Computed values

HfO2 on GaAs(110), O atom (bonded to 4 Hf at 2.17 to 2.25 Å; 4.8 Å into the amorphous HfO2 from the interface) in a stack / PBEsol ΔSCF on HSE06 geometries (remark: atoms' shifts narrowly missed their lab check; one small model of the interface) / O 1s core-level shift with respect to the mean binding energy in the a-HfO2 interior: 0.13 eV / O 1s BE shift due to initial-state effects, relative to the average BE inside the a-HfO2 layer: 0.17 eV / final-state contribution to the O 1s core-level shift relative to the mean line inside the amorphous HfO2: -0.04 eV
monoclinic HfO2 (P2_1/c), Pd at the Hf position (Pd_Hf), total magnetic moment 1 μB for q = +1 and 0 μB for q = 0 / r²SCAN (remark: one charge would lose its carrier to a band; the host also self-traps holes; such energies were too low in their lab check) / E_abs for hole photoemission to the valence band from q = +1 (vertical): 0.65 eV
copper segregated at the Ru(0001)∥Ta-terminated WC-type TaN(0001) coincidence interface, 1.01 nm² of interface per solute atom, surface cell ratio 16:13, relative rotation 13.9°, residual TaN strain 2.2% / 2.2% / r²SCAN (remark: this method missed its lab check; an idealized interface, with no sites tried inside the TaN; the host has moments that may be an artifact; the conductor would break within itself first) / Rice-Wang ΔW_sep per solute, solute retained on the cleaved TaN surface (< 0 embrittling): -0.41 eV / solute-induced change in the work of separation per unit area, with the solute left on the TaN fracture surface: -0.06 J/m2
silver cluster (n = 3) on a bare WC(0001) substrate with an tungsten-terminated surface, most stable structure that is 3D or stands on the surface / r2SCAN+rVV10 / min. d(Ag–Ag), intracluster: 2.67 angstrom / distance to the nearest surface W atom: 2.74 angstrom / cluster charge by Bader (QTAIM) partitioning: -0.49 e / net Hirshfeld spin moment of the cluster: 0.0 μ_B / cluster–support adhesion energy, E_adh (gas-phase cluster fixed in the adsorbed geometry as reference, positive for binding): 5.40 eV
single gas-phase pair of neutral He and F atoms, lowest-energy state found, zero impact parameter, as a function of c.m. collision energy / scalar-relativistic r2SCAN (remark: not checked against measurements) / distance of closest approach at 1000 eV: 0.1308 angstrom / distance of closest approach at 3000 eV: 0.0605 angstrom
gas-phase dissociation GaEt2 → GaEt + C2H5 / r2SCAN-D4//ωB97X-D3(BJ) (remark: not checked against measurements) / BDE(0 K): 1.25 eV
non-crystalline InGaZnO4 formed by cooling at 270 kelvin per picosecond, O atom (bonded to 1 In, 1 Ga and 1 Zn; to 2 In and 1 Ga without the defect; 2.46 Å from the defect) at an O vacancy holding one H (charge -1; as H on metal; the missing O was bonded to 2 In, 1 Ga and 1 Zn; nearest metals Ga at 1.8 Å, Zn at 1.9 Å, In at 2.3 Å, In at 3.5 Å and In at 3.6 Å) / HSE06 on r2SCAN geometries (remark: such values missed their lab check; a learned potential made the glass; metals trap two of the electrons, and in HSE06 such forms are almost never as stable as charge +1; includes a lasting rearrangement of the glass) / nuclear quadrupole coupling constant C_Q of ¹⁷O: 3.94 MHz
NZr (Fm-3m), under (111)[11-2] shear, all other stress components relaxed / r²SCAN / min. phonon freq. (21% shear strain, small-supercell q-points, excl. Γ acoustic modes, imaginary if < 0): 2.09 THz / min. phonon freq. (24.5% shear strain, small-supercell q-points, excl. Γ acoustic modes, imaginary if < 0): 1.38 THz
gaseous Ru(C6H6)2⁺, doublet, cation of: bis(benzene)ruthenium / ωB97X-D3(BJ) / net atomic charge of ruthenium in the Hirshfeld scheme: 0.36 e / least positive Hirshfeld charge on one benzene ligand: 0.31 e / most positive Hirshfeld charge on one benzene ligand: 0.33 e / Hirshfeld spin population on the Ru atom: 0.64 / lowest Hirshfeld spin population on one benzene ligand: 0.12 / highest Hirshfeld spin population on one benzene ligand: 0.24
amorphous In-Ga-Zn oxide (In:Ga:Zn = 2:1:2), O atom (bonded to 3 Zn; 2.90 Å from the defect) at interstitial H (charge -1; as a hydroxyl; nearest metals Ga at 2.4 Å, Zn at 2.4 Å, Zn at 2.6 Å, Zn at 2.7 Å and Zn at 2.9 Å) / LAK on r2SCAN geometries (remark: such values missed their lab check; a learned potential made the glass; metals trap two of the electrons, and in HSE06 such forms are almost never as stable as charge +1; includes a lasting rearrangement of the glass) / nuclear quadrupole coupling constant C_Q of ¹⁷O: 3.65 MHz
amorphous SiO2 with 4.1 OH/nm², reaction Mo(cht)(CO)3 → Mo(cht)(CO)2* + CO (Mo(cht)(CO)3 = tricarbonyl(cycloheptatriene)molybdenum), 1.45 nm² periodic slab, gas held at 10 Pa / transition-state theory on rev-vdW-DF2//r2SCAN+rVV10 (remark: this method missed its lab check on sticking probabilities; one patch of a glass that a learned potential made; the slab has a lower form) / activation energy for reaction out of the adsorbed state from the Arrhenius equation at 250 °C: 1.84 eV / lg(k/s⁻¹) for the reaction starting from the adsorbed state, 250 °C: -3.6 / lg(k_rev/s⁻¹), T = 250 °C: 10.1 / decadic logarithm of the reaction probability per incident molecule at 250 °C: -13.9
Ga2Y (P6/mmm), structure optimized with r2SCAN / HSE (remark: the lattice has imaginary phonons at 295 K in one or more functionals) / average Fermi velocity: 8.11 ×10⁵ m/s
process H2O + GeH(GeH3)2(SiH3) → GeH(OH)(GeH3)2 + SiH4 in the aqueous phase, in pure water, 1 M undissociated molecules, continuum solvation only / ωB97M-V/C-PCM//B3LYP-D4 (remark: checked against only a few measurements) / ΔrG(25 °C): 2.3 kJ mol⁻¹
AlH3(NMe3) adsorbed on bare Mo(110), molecularly adsorbed at 0.89 per nm² / r2SCAN+rVV10 (remark: at best metastable, as a reacted form is lower in r2SCAN+rVV10) / Bader charge on the adsorbate (net, positive for electron loss): 0.00 e / adsorbate-induced work-function shift, Δφ: -1.93 eV
H loss from SiH3CH3* to give SiH2CH3* and H* on the Si-terminated (210) facet of HfSi (axis convention b < c < a) / rev-vdW-DF2 / Si-H bond length in the transition state (breaking bond): 1.87 angstrom / magnitude of the imaginary vibrational wavenumber at the saddle point, slab kept rigid: 358 1/cm / transition-state net Bader charge of the adsorbate: -0.73 e / ΔZPE‡ (forward): -0.07 eV
CF adsorbed on the clean, buckled-dimer Ge(100)-p(2×2) surface, coverage 0.78 per nm², reacted: its C on 2 Ge, inserted into a surface bond, and in the surface 1 Ge-Ge bond opened / rev-vdW-DF2//r2SCAN+rVV10 (remark: the same calculation in r2SCAN+rVV10 missed its lab check; other products may be lower) / ΔE_ads, reactive, from the gas phase (exothermic < 0): -2.80 eV
(Y, Nb):ZrO2, antipolar orthorhombic Pbca, Y/(all cations) = 6.25%, Nb/(all cations) = 6.25%, -2% biaxial strain relative to the polar phase's (001) plane, lowest-energy orientation for this phase, one Zr28Y2Nb2O64 SQS cell / r2SCAN+rVV10 / effective coordination number (ECN) of Y: 6.8 / average bond length of Y: 2.267 angstrom / effective coordination number (ECN) of Zr: 6.8 / average bond length of Zr: 2.149 angstrom / effective coordination number (ECN) of Nb: 6.6 / average bond length of Nb: 2.052 angstrom
electron-impact fragmentation of SnCl3Br gas into the cation SnCl2Br⁺ and the atomic anion Cl⁻ / CCSD(T)//ωB97X-D3(BJ) (remark: not checked against measurements) / thermodynamic threshold energy at 0 K: 8.53 eV
indium gallium oxide (amorphous, 3 In per 1 Ga), Ga atom (bonded to 4 O; to 5 O without the defect; 3.23 Å from the defect) at an O vacancy (charge 0; the missing O was bonded to 4 In; nearest metals In at 1.9 Å, In at 2.1 Å, In at 2.3 Å, In at 3.0 Å and Ga at 3.2 Å) / LAK on r2SCAN geometries (remark: such values missed their lab check; a learned potential made the glass; it may ionize in a larger cell; the sign means little, as η is near 1) / ⁷¹Ga quadrupolar coupling constant C_Q: 13.7 MHz
a-BN (sp²), one Ar atom, at the bottleneck of one cell, in a ring of 8 B and 8 N atoms, centered 2.03 Å from the nearest atom of the unperturbed glass, shortest contact Ar–B 2.45 Å / PBE0-D3(BJ) on r2SCAN+rVV10 geometries (remark: not checked against measurements; the glass is a bond-switching model) / gas permeation barrier, taken as the maximum insertion energy along the easiest path through the glass with respect to the free gas: 1.99 eV / activation energy for diffusion, from the most stable site to the top of the easiest path through the glass: 1.84 eV
CCHCCHCH(C)O* dissociation to CCHCCCH(C)O* + H* at the (10-15) surface of ruthenium / harmonic transition-state theory on rev-vdW-DF2 (remark: this method missed its lab check on barriers) / log₁₀ of the forward rate constant kf (s⁻¹) at 200 °C: 6.4 / log₁₀ of the forward rate constant kf (s⁻¹) at 300 °C: 7.8 / log₁₀ of the forward rate constant kf (s⁻¹) at 400 °C: 8.7 / log10(k_rev/s⁻¹) at 300 °C, per site at unit coverages: 6.4
β-Si3N4(10-10) with a mixed termination of 4.5 NH2 nm⁻² and 4.5 NH nm⁻², etch step (*N)3Si(NH2) + HF(g) → (*N)3SiF + NH3(g) (HF replacing NH2, with a neighbouring group of the surface as the proton's relay), lateral cell size: 1.32 nm² / HSE06-D3(BJ)//r2SCAN+rVV10 (remark: r2SCAN+rVV10 missed its lab check on barriers; a higher saddle may lie on the way; the saddle covers only part of the step) / Ea (from the adsorbed state): 0.71 eV / ETS (relative to separated reactants): -0.14 eV / backward barrier from the surface-bound products: 1.24 eV
bixbyite In2O3 (Ia-3), Ti–O complex (Ti_In–O_i), energetically preferred configuration in each charge state / HSE (remark: not checked against measurements) / formation energy change ΔE_form at the VBM for defect charge -1 and a -1.5% hydrostatic change in cell volume: 52 meV / formation energy change ΔE_form at the VBM for defect charge -1 and a +1.5% hydrostatic change in cell volume: -59 meV / change in defect formation energy at -2% biaxial strain in the (001) plane, most favorable orientation, charge state -1, Fermi level at the VBM: 17 meV / change in defect formation energy at +2% biaxial strain in the (001) plane, most favorable orientation, charge state -1, Fermi level at the VBM: -158 meV / strain-induced shift in formation energy for the lowest-energy defect orientation, uniaxial stress along [110], -1% strain, q = -1, EF = E_VBM: -54 meV / strain-induced shift in formation energy for the lowest-energy defect orientation, uniaxial stress along [110], +1% strain, q = -1, EF = E_VBM: -70 meV
gas-phase reaction Mo(OMe)6 + NH3 → Mo(NH2)(OMe)5 + MeOH / CCSD(T)//PBE0-D3(BJ) (remark: not checked against measurements) / reaction enthalpy ΔHr at T = 298 K: 44.8 kJ mol⁻¹